Computed values

Formula  Space group  System  Theory  Calculated direct band gap [eV]
lanthanum gold oxide LaAuO2  R-3m  (11-20)-oriented surface, 5.8 Å slab  HSE03  2.891